First-principles data

Q: What does r²SCAN+rVV10 with HSE06 band edges give for P21/m TiS3(001) on Fm-3m SrO(100)?
A: The hole barrier from the film into the substrate is -0.115 eV and the electron barrier from the substrate into the film is -3.80 eV.

Task: estimate the r²SCAN+rVV10 result for P4/mmm TiAlN2(001) [rock salt (100)] on I-42d AgAlSe2(103) (remark: this method failed a lab check: work of separation).
Answer: interface separation energy 1.25 J/m²

Task: estimate the r2SCAN meta-GGA result for hexagonal MoZrP in P-62m, No. 189.
Answer: elastic shear modulus 121 GPa and modulus of elasticity in tension 304 GPa

Task: estimate the r²SCAN+rVV10 result for a LaZn (110)/CdZnTe2 (100) [zincblende (110)] stack, lattice match 3 (remark: this method failed a lab check: work of separation).
Answer: interface separation energy 1.27 J/m²